Within DFT-r2SCAN, intermetallic ScNiIrGa [I-4m2, #119] is found to have a mean Bader charge (Sc) of 1.56 e, a mean Bader charge (Ni) of -0.34 e, a mean Bader charge (Ir) of -1.52 e and a mean Bader charge (Ga) of 0.30 e.
Within DFT-r2SCAN, intermetallic Y2Pd3AgAl4 [P-4m2, #115] is found to have a mean Bader charge (Y) of 1.75 e, a mean Bader charge (Pd) of -2.59 e, a mean Bader charge (Ag) of -1.32 e and a mean Bader charge (Al) of 1.39 e.
Within DFT-r2SCAN, CuZnSe2 (copper zinc selenide) [P3m1, #156] is found to have a mean Bader charge (Cu) of 0.52 e, a mean Bader charge (Zn) of 0.80 e and a mean Bader charge (Se) of -0.66 e.
AuGe12Si16P3 [P1, #1] was studied in DFT-r2SCAN, where its mean Bader charge (Au) equals -0.62 e, its mean Bader charge (Ge) equals -0.12 e, its mean Bader charge (Si) equals 0.27 e and its mean Bader charge (P) equals -0.76 e.
PbSb4S7 [P21/m, #11] was studied in r²SCAN+rVV10, where its mean Bader charge (Pb) equals 1.08 e, its mean Bader charge (Sb) equals 1.27 e and its mean Bader charge (S) equals -0.88 e.
Na2Hg2OsO6 (sodium mercury osmium oxide) [C2/m, #12] was studied in DFT-r2SCAN, where its mean Bader charge (Na) equals 0.88 e, its mean Bader charge (Hg) equals 0.85 e, its mean Bader charge (Os) equals 2.57 e and its mean Bader charge (O) equals -1.01 e.
Within r²SCAN+U, CaCdMnF6 (calcium cadmium manganese fluoride) [P42nm, #102] is found to have a mean Bader charge (Ca) of 1.69 e, a mean Bader charge (Cd) of 1.51 e, a mean Bader charge (Mn) of 1.66 e and a mean Bader charge (F) of -0.81 e.
intermetallic Mg4NiAg3 [P4/mmm, #123] was studied in DFT-r2SCAN, where its mean Bader charge (Mg) equals 1.55 e, its mean Bader charge (Ni) equals -1.77 e and its mean Bader charge (Ag) equals -1.48 e.